DFT results

At the r²SCAN+rVV10 level, ordered Ba₀.₂Sr₀.₈Te (space group I4/mmm) shows a percent expansion of the a axis for 1% volume expansion of 0.33 and a percent c-axis strain at 1% volumetric strain of 0.33.
According to DFT (r2SCAN), CrB4 (space group Immm) has a percent expansion of the a axis for 1% volume expansion of 0.43, a Δb/b (%) per 1% ΔV/V of 0.35 and a percent c-axis strain at 1% volumetric strain of 0.22.
According to DFT (r2SCAN), Y₃CuO (space group Cmcm) has a percent expansion of the a axis for 1% volume expansion of 0.28, a Δb/b (%) per 1% ΔV/V of 0.34 and a percent c-axis strain at 1% volumetric strain of 0.38.
At the DFT (r2SCAN) level, C11b FeAl₂ shows a percent expansion of the a axis for 1% volume expansion of 0.37 and a percent c-axis strain at 1% volumetric strain of 0.26.
At the r²SCAN+rVV10 level, BaAgP (space group P63/mmc) shows a percent expansion of the a axis for 1% volume expansion of 0.26 and a percent c-axis strain at 1% volumetric strain of 0.48.
At the DFT (r2SCAN) level, GdPdP (space group P6₃/mmc) shows a percent expansion of the a axis for 1% volume expansion of 0.22 and a percent c-axis strain at 1% volumetric strain of 0.55.
At the DFT (r2SCAN) level, NiCr₂S₄ (space group C2/m) shows a percent expansion of the a axis for 1% volume expansion of 0.44, a Δb/b (%) per 1% ΔV/V of 0.29 and a percent c-axis strain at 1% volumetric strain of 0.34.
According to r²SCAN+rVV10, orthorhombic SiP has a percent expansion of the a axis for 1% volume expansion of 0.08, a Δb/b (%) per 1% ΔV/V of 0.07 and a percent c-axis strain at 1% volumetric strain of 0.85.